DFT results

## short-circuited Al(111)/wurtzite Zn$_{0.67}$Mg$_{0.33}$O(0001)/Al(111) capacitor, 8 cation planes thick, ordered alloy with zigzag chains of the rarer cation, fcc Al strained to fit the film, single domain
RPBE on r2SCAN+rVV10 geometries results
remark: not checked against measurements; an electrode reconstructed; an interface reacted; carriers spilled into the film in r2SCAN+rVV10, so barriers and fields reflect a pinned band edge, not the interface
E$_⊥$ in the film (normal to the film plane, negative if opposing P): -0.3 MV/cm

## short-circuited Pt(111)/wurtzite Al$_{0.67}$Sc$_{0.33}$N(0001)/Pt(111) capacitor, 8 cation planes thick, ordered alloy with zigzag chains of the rarer cation, fcc Pt strained to fit the film, abrupt single-domain model, with 1/3 N added for each outermost cation at its top interface, polarized toward the top interface
r2SCAN+rVV10 results
remark: not checked against measurements
E$_⊥$ in the film (normal to the film plane, negative if opposing P): 2.1 MV/cm

## a shorted capacitor of tetragonal (P42/nmc) ZrO2 (100) between Ti-ended TiN(111) electrodes, 8 cation planes thick, clamped to the polar phase's lattice, pseudocubic indices, fourfold axis in the plane along the polar phase's long axis, rock-salt TiN strained to fit the film, abrupt single-domain model
TASK on r2SCAN+rVV10 geometries results
remark: not checked against measurements; a band edge is near the Fermi level in r2SCAN+rVV10, so carriers may spill into the film
magnitude of the out-of-plane electric field in the film: 0.0 MV/cm

## a shorted capacitor of wurtzite AlN (0001) between Ti-ended TiC(111) electrodes, 8 cation planes thick, rock-salt TiC strained to fit the film, abrupt single-domain model
RPBE on r2SCAN+rVV10 geometries results
remark: not checked against measurements
E$_⊥$ in the film (normal to the film plane, negative if opposing P): 4.4 MV/cm

## a shorted capacitor of polar (Pca21) Hf0.5Zr0.5O2 (001) between Ti-ended TiC(111) electrodes, 8 cation planes thick, ordered alloy, rock-salt TiC strained to fit the film, abrupt single-domain model, polarization counted from cubic fluorite
PBEsol on r2SCAN+rVV10 geometries results
remark: not checked against measurements; the film became distorted at an interface
E$_⊥$ in the film (normal to the film plane, negative if opposing P): -1.2 MV/cm

## short-circuited V(001)/PbTiO$_3$(001)/V(001) capacitor with a tetragonal P4mm film, 16 cation planes thick, ending in TiO2 below and PbO above, bcc V strained to fit the film, abrupt single-domain model, polarized away from the top interface
RPBE on r2SCAN+rVV10 geometries results
remark: not checked against measurements; the electrode is strained by up to 7.9%; sensitive to the k-mesh; carriers spilled into the film in r2SCAN+rVV10, so barriers and fields reflect a pinned band edge, not the interface
E$_⊥$ in the film (normal to the film plane, negative if opposing P): -1.0 MV/cm

## a shorted capacitor of wurtzite Al0.67Sc0.33N (0001) between N-ended HfN(111) electrodes, 8 cation planes thick, ordered alloy with zigzag chains of the rarer cation, rock-salt HfN strained to fit the film, abrupt single-domain model
PBEsol in Quantum ESPRESSO on r2SCAN+rVV10 geometries results
remark: not checked against measurements; an electrode reconstructed
E$_⊥$ in the film (normal to the film plane, negative if opposing P): -4.2 MV/cm

## (001)-oriented polar orthorhombic Hf$_{0.5}$Zr$_{0.5}$O$_2$ (space group Pca2_1) between short-circuited (110)-oriented molybdenum electrodes, 8 cation planes thick, ordered alloy, bcc Mo strained to fit the film, abrupt single-domain model, polarization counted from cubic fluorite, with Al in place of all the outermost cations and 1/2 O removed for each outermost cation at its top interface, polarized toward the top interface
LDA on r2SCAN+rVV10 geometries results
remark: not checked against measurements
E$_⊥$ in the film (normal to the film plane, negative if opposing P): -3.1 MV/cm